Simulation summary

Calculations on a 2D form of monoclinic Sb4S2SeTe3 (Cm, monoclinic) (2-layer) with r2SCAN+D3(BJ) yield a cleavage energy of 0.39 J/m².
With r2SCAN+rVV10, we obtain for a 2D form of CdI2-type silicon(IV) sulfide (P-3m1, trigonal) (1L nanosheet) a cleavage energy of 0.28 J/m².
Calculations on a 2D form of rhombohedral Sn3S4Se2 (R3, rhombohedral) (3-layer) with r2SCAN+D3(BJ) yield a cleavage energy of 0.31 J/m².
With PET-MAD-S 1.6+D3(BJ) (machine-learned potential), we obtain for a 2D form of monoclinic ordered GaSe0.5S0.5 (Cm, monoclinic) (1L nanosheet) a cleavage energy of 0.30 J/m².
Calculations on a sheet of InSbTe3 (P2/m) (1 layer) with LDA yield a cleavage energy of 0.31 J/m².
With r2SCAN+D3(BJ), we obtain for a 2D form of orthorhombic ScInS3 (Cmc21, orthorhombic) (2-layer) a cleavage energy of 0.32 J/m².
Calculations on a 2D form of rhombohedral chromium silicon tritelluride (CrSiTe3) (R-3, rhombohedral) (1L nanosheet) with PET-OMat-S+D3(BJ) (machine-learned potential) yield a cleavage energy of 0.43 J/m².
With r2SCAN+D3(BJ), we obtain for a 2D form of rhombohedral RaGa2Br6 (R3, rhombohedral) (2-layer) a cleavage energy of 0.15 J/m².